Calculated properties

According to PBEsol, GaN (wurtzite), Lu content 8.33% of cation sites ((0001) film at +2% biaxial strain, one quasi-random Ga44Lu4N48 cell, uniform polarization reversal through the layered hexagonal structure) (remark: not checked against measurements) has a switching barrier E$_b$ of 396.9 meV per formula unit, a relative energy of the reversed state (initial state = 0, dopants not redistributed) of 0.1 meV per formula unit and a spontaneous polarization P$_s$ (half the switched charge along c) of 120.5 μC/cm².
At the r2SCAN+rVV10 level, wurtzite AlN carrying Mg on the cation sublattice at 4.17% site occupancy and O on the anion sublattice at 4.17% site occupancy (stress-free, one quasi-random Al46Mg2N46O2 cell, lowest unconstrained path found for polarization reversal in 48 formula units) (remark: not checked against measurements) shows a switching barrier E$_b$ of 86.2 meV per formula unit.
At the PBEsol level, Al$_{0.67}$Sc$_{0.33}$N (wurtzite), In content 8.33% of cation sites (stress-free, one quasi-random Al28Sc16In4N48 cell, lowest unconstrained path found for polarization reversal in 48 formula units) (remark: not checked against measurements) shows a switching barrier E$_b$ of 63.0 meV per formula unit.
According to LDA, polar orthorhombic (Pca21) Hf0.5Zr0.5O2 with Er on 6.25% of the cation sites and compensating vacancies on 1.56% of the O sites (stress-free, one quasi-random Hf15Zr15Er2O63 cell, uniform polarization reversal through the tetragonal structure) (remark: not checked against measurements) has a switching barrier E$_b$ of 39.3 meV per formula unit, a relative energy of the reversed state (initial state = 0, dopants not redistributed) of 13.0 meV per formula unit and a spontaneous polarization P$_s$ (half the switched charge along c) of 51.6 μC/cm².
At the r²SCAN level, wurtzite-type AlN with boron on 8.33% of the cation sites, segregated to every second (0001) plane (stress-free, Al44B4N48 cell, lowest unconstrained path found for polarization reversal in 48 formula units) (remark: not checked against measurements) shows a switching barrier E$_b$ of 81.2 meV per formula unit.
According to LDA, wurtzite GaN:Si with 18.8% cation-site substitution and 6.25% of cation sites vacant for charge compensation (stress-free, one quasi-random Ga36Si9N48 cell, lowest unconstrained path found for polarization reversal in 48 formula units) (remark: not checked against measurements) has a switching barrier E$_b$ of 90.3 meV per formula unit.
At the HSE06 on r2SCAN+rVV10 geometries level, polar orthorhombic (Pca21) HfO2 with Ce on 6.25% of the cation sites ((111) film at +2% biaxial strain, one quasi-random Hf30Ce2O64 cell, uniform polarization reversal with the polar and spacer layers swapping roles) (remark: not checked against measurements; may be too low, as this method's own top may lie elsewhere; another path to the same state is lower) shows a switching barrier E$_b$ of 22.8 meV per formula unit.
According to r²SCAN, Bi-substituted polar orthorhombic HfO$_2$ with Bi on 12.5% of cation sites and 3.12% of the O sites vacant to compensate it (stress-free, one quasi-random Hf28Bi4O62 cell, uniform polarization reversal with the polar and spacer layers swapping roles) (remark: not checked against measurements) has a switching barrier E$_b$ of 42.1 meV per formula unit, a relative energy of the reversed state (initial state = 0, dopants not redistributed) of 28.1 meV per formula unit and a spontaneous polarization P$_s$ (half the switched charge along c) of 37.9 μC/cm².
At the HSE06 on r2SCAN+rVV10 geometries level, wurtzite AlN with Mg on 33.3% of the cation sites and Ta on 16.7% of the cation sites (stress-free, one quasi-random Al24Mg16Ta8N48 cell, lowest unconstrained path found for polarization reversal in 48 formula units) (remark: not checked against measurements; the saddle is unconfirmed) shows a switching barrier E$_b$ of 9.6 meV per formula unit.
At the LDA level, AlN (wurtzite), Mg content 8.33% and Ti content 8.33% of cation sites ((0001) film at -3% biaxial strain, one quasi-random Al40Mg4Ti4N48 cell, lowest unconstrained path found for polarization reversal in 48 formula units) (remark: not checked against measurements) shows a switching barrier E$_b$ of 93.3 meV per formula unit.
At the r2SCAN+rVV10 level, Gd-substituted polar orthorhombic ZrO$_2$ with Gd on 6.25% of cation sites and 1.56% of the O sites vacant to compensate it ((111) film at 0% biaxial strain, one quasi-random Zr30Gd2O63 cell, lowest unconstrained path found for polarization reversal in 32 formula units) (remark: not checked against measurements) shows a switching barrier E$_b$ of 16.4 meV per formula unit.
At the r2SCAN+rVV10 level, wurtzite Al$_{0.67}$Sc$_{0.33}$N:Si with 6.25% cation-site substitution and 2.08% of cation sites vacant for charge compensation (stress-free, one quasi-random Al28Sc16Si3N48 cell, lowest unconstrained path found for polarization reversal in 48 formula units) (remark: not checked against measurements) shows a switching barrier E$_b$ of 64.5 meV per formula unit.
According to r²SCAN, GaN (wurtzite), B content 20.8% of cation sites (stress-free, one quasi-random Ga38B10N48 cell, uniform polarization reversal through the layered hexagonal structure) (remark: not checked against measurements) has a switching barrier E$_b$ of 391.5 meV per formula unit and a relative energy of the reversed state (initial state = 0, dopants not redistributed) of 8.7 meV per formula unit.
At the r2SCAN+rVV10 level, Y-doped polar orthorhombic HfO$_2$ (Pca2₁) with Y on 6.25% of cation sites, compensating vacancies on 1.56% of O sites, and the dopants filling adjacent cation planes normal to b in turn (stress-free, Hf30Y2O63 cell, uniform polarization reversal with oxygen crossing the cation planes, through Pbcm) (remark: not checked against measurements) shows a switching barrier E$_b$ of 166.3 meV per formula unit, a relative energy of the reversed state (initial state = 0, dopants not redistributed) of -0.1 meV per formula unit and a spontaneous polarization P$_s$ (half the switched charge along c) of 67.0 μC/cm².
According to r2SCAN+rVV10, Mg-substituted polar orthorhombic HfO$_2$ with Mg on 3.12% of cation sites and 1.56% of the O sites vacant to compensate it ((001) film at -1% biaxial strain, one quasi-random Hf31MgO63 cell, lowest unconstrained path found for polarization reversal in 32 formula units) (remark: not checked against measurements; the path passes a structure below both polar states) has a switching barrier E$_b$ of 32.3 meV per formula unit.
According to r2SCAN+rVV10, AlN (wurtzite), Sc content 41.7% of cation sites ((0001) film at 0% biaxial strain, one quasi-random Al28Sc20N48 cell, lowest unconstrained path found for polarization reversal in 48 formula units) (remark: not checked against measurements) has a switching barrier E$_b$ of 56.4 meV per formula unit.
According to LDA, polar orthorhombic (Pca21) ZrO2 with Y on 6.25% of the cation sites and Ta on 6.25% of the cation sites ((001) film at -2% biaxial strain, one quasi-random Zr28Y2Ta2O64 cell, uniform polarization reversal with oxygen crossing the cation planes, through Pbcm) (remark: not checked against measurements) has a switching barrier E$_b$ of 121.3 meV per formula unit, a relative energy of the reversed state (initial state = 0, dopants not redistributed) of -0.5 meV per formula unit and a spontaneous polarization P$_s$ (half the switched charge along c) of 66.3 μC/cm².
At the PBEsol level, La-substituted polar orthorhombic Hf$_{0.5}$Zr$_{0.5}$O$_2$ with La on 6.25% of cation sites and 1.56% of the O sites vacant to compensate it ((001) film at +3% biaxial strain, one quasi-random Hf15Zr15La2O63 cell, uniform polarization reversal with oxygen crossing the cation planes, through Pbcm) (remark: not checked against measurements) shows a switching barrier E$_b$ of 152.8 meV per formula unit, a relative energy of the reversed state (initial state = 0, dopants not redistributed) of 7.9 meV per formula unit and a spontaneous polarization P$_s$ (half the switched charge along c) of 72.0 μC/cm².
At the HSE06 on r2SCAN+rVV10 geometries level, ZnO (wurtzite), Cd content 41.7% of cation sites (stress-free, one quasi-random Zn28Cd20O48 cell, lowest unconstrained path found for polarization reversal in 48 formula units) (remark: not checked against measurements) shows a switching barrier E$_b$ of 47.3 meV per formula unit.
At the LDA level, polar orthorhombic (Pca21) Hf0.5Zr0.5O2 with La on 6.25% of the cation sites and compensating vacancies on 1.56% of the O sites (stress-free, one quasi-random Hf15Zr15La2O63 cell, uniform polarization reversal with oxygen crossing the cation planes, through Pbcm) (remark: not checked against measurements) shows a switching barrier E$_b$ of 134.4 meV per formula unit, a relative energy of the reversed state (initial state = 0, dopants not redistributed) of 4.7 meV per formula unit and a spontaneous polarization P$_s$ (half the switched charge along c) of 65.4 μC/cm².
At the HSE06 on r2SCAN+rVV10 geometries level, GaN (wurtzite), Ca content 16.7% and Zr content 16.7% of cation sites (stress-free, one quasi-random Ga32Ca8Zr8N48 cell, uniform polarization reversal through the layered hexagonal structure) (remark: not checked against measurements) shows a switching barrier E$_b$ of 244.5 meV per formula unit.
According to r2SCAN+rVV10, wurtzite AlN with Mg on 8.33% of the cation sites and O on 8.33% of the anion sites (stress-free, one quasi-random Al44Mg4N44O4 cell, lowest unconstrained path found for polarization reversal in 48 formula units) (remark: not checked against measurements) has a switching barrier E$_b$ of 80.8 meV per formula unit.
At the LDA level, wurtzite AlN with Zn on 16.7% of the cation sites and Ta on 8.33% of the cation sites (stress-free, one quasi-random Al36Zn8Ta4N48 cell, uniform polarization reversal through the layered hexagonal structure) (remark: not checked against measurements) shows a switching barrier E$_b$ of 170.5 meV per formula unit, a relative energy of the reversed state (initial state = 0, dopants not redistributed) of 1.9 meV per formula unit and a spontaneous polarization P$_s$ (half the switched charge along c) of 132.3 μC/cm².
According to r²SCAN, polar orthorhombic (Pca21) HfO2 with Sn on 3.12% of the cation sites and uncompensated vacancies on 1.56% of the O sites (stress-free, one quasi-random Hf31SnO63 cell, uniform polarization reversal with oxygen crossing the cation planes, through Pbcm) (remark: not checked against measurements) has a switching barrier E$_b$ of 169.1 meV per formula unit, a relative energy of the reversed state (initial state = 0, dopants not redistributed) of 0.0 meV per formula unit and a spontaneous polarization P$_s$ (half the switched charge along c) of 68.8 μC/cm².
At the LDA level, polar o-phase HfO$_2$ with Zr on 50% of cation sites, the dopants occupying neighbouring cation planes one after another, perpendicular to the Pca2_1 c axis (stress-free, Hf16Zr16O64 cell, uniform polarization reversal with oxygen crossing the cation planes, through Pbcm) (remark: not checked against measurements) shows a switching barrier E$_b$ of 148.4 meV per formula unit, a relative energy of the reversed state (initial state = 0, dopants not redistributed) of 0.0 meV per formula unit and a spontaneous polarization P$_s$ (half the switched charge along c) of 66.8 μC/cm².
At the PBEsol level, AlN (wurtzite), Lu content 50% of cation sites (stress-free, one quasi-random Al24Lu24N48 cell, uniform polarization reversal through the layered hexagonal structure) (remark: not checked against measurements) shows a switching barrier E$_b$ of 81.7 meV per formula unit, a relative energy of the reversed state (initial state = 0, dopants not redistributed) of 4.1 meV per formula unit and a spontaneous polarization P$_s$ (half the switched charge along c) of 88.7 μC/cm².
According to HSE06 on r2SCAN+rVV10 geometries, ZnO (wurtzite), Cd content 50% of cation sites (stress-free, one quasi-random Zn24Cd24O48 cell, lowest unconstrained path found for polarization reversal in 48 formula units) (remark: not checked against measurements) has a switching barrier E$_b$ of 46.7 meV per formula unit.
According to r2SCAN+rVV10, AlN (wurtzite), Mg content 25% and Ta content 12.5% of cation sites ((0001) film at -1% biaxial strain, one quasi-random Al30Mg12Ta6N48 cell, lowest unconstrained path found for polarization reversal in 48 formula units) (remark: not checked against measurements) has a switching barrier E$_b$ of 64.9 meV per formula unit.
According to LDA, Mg-substituted polar orthorhombic Hf$_{0.5}$Zr$_{0.5}$O$_2$ with Mg on 3.12% of cation sites and 1.56% of the O sites vacant to compensate it ((111) film at -2% biaxial strain, one quasi-random Zr16Hf15MgO63 cell, lowest unconstrained path found for polarization reversal in 32 formula units) (remark: not checked against measurements) has a switching barrier E$_b$ of 27.6 meV per formula unit.
According to PBEsol, layer-ordered yttrium-substituted ZrO$_2$ in the polar oIII phase (Pca2_1, 12.5 cat.% dopant filling consecutive cation planes in turn normal to a, compensated by V_O on 3.12% of the O sublattice) (stress-free, Zr28Y4O62 cell, uniform polarization reversal with the polar and spacer layers swapping roles) (remark: not checked against measurements; the polar phase is strongly distorted) has a switching barrier E$_b$ of 40.6 meV per formula unit, a relative energy of the reversed state (initial state = 0, dopants not redistributed) of 31.1 meV per formula unit and a spontaneous polarization P$_s$ (half the switched charge along c) of 39.1 μC/cm².
At the HSE06 on r2SCAN+rVV10 geometries level, polar orthorhombic (Pca21) ZrO2 with La on 6.25% of the cation sites, Ce on 3.12% of the cation sites and compensating vacancies on 1.56% of the O sites (stress-free, one quasi-random Zr29La2CeO63 cell, uniform polarization reversal with oxygen crossing the cation planes, through Pbcm) (remark: not checked against measurements) shows a switching barrier E$_b$ of 150.4 meV per formula unit.
At the HSE06 on r2SCAN+rVV10 geometries level, Fe-substituted polar orthorhombic HfO$_2$ with Fe on 6.25% of cation sites and 1.56% of the O sites vacant to compensate it (stress-free, one quasi-random Hf30Fe2O63 cell, uniform polarization reversal with the polar and spacer layers swapping roles) (remark: not checked against measurements; may be too low, as this method's own top may lie elsewhere; another path to the same state is lower) shows a switching barrier E$_b$ of 41.9 meV per formula unit.